Computed values

Q: What does r2SCAN shifted to the HSE06 gap give for CaMg₂P₂ (P3̄m1)?
A: The calculated blueshift of the absorption onset from the bandgap is 1.12 eV, the photon energy at which the direct absorption coefficient reaches 10 μm⁻¹ is 3.37 eV, the coefficient of direct absorption for 589 nm light is 0.00 per μm and the maximum theoretical PV efficiency for a 0.5-micrometer-thick absorber (direct absorption only) is 1.6 %.

Task: estimate the r2SCAN+U shifted to the HSE06 gap result for Tl₂BaFe₃F₁₂ (C2/m).
Answer: calculated blueshift of the absorption onset from the bandgap 0.00 eV, photon energy at which the direct absorption coefficient reaches 10 μm⁻¹ 1.24 eV and coefficient of direct absorption for 589 nm light 0.00 per μm